Simulation summary

At the HSE06-D3(BJ)//r2SCAN+rVV10 with a CCSD(T) cluster correction level, the reaction O-H* + O-Nb(OEt)4* → (O)2Nb(OEt)3* + EtOH (later ligand exchange; following O-H* + Nb(OEt)5 → O-Nb(OEt)4* + EtOH; the grafted Nb is bonded to one O and one OH of the surface) on OH-functionalized amorphous SiO<sub>2</sub> (4.1 groups/nm²) (computational cell spanning 1.45 nm^2) (remark: r2SCAN+rVV10 missed its lab check on barriers; one patch of a glass that a learned potential made) shows an activation barrier of 0.40 eV, a reverse barrier (from the adsorbed products) of 1.00 eV and an overall barrier (largest rise from any state to a later one, desorption included) of 1.45 eV.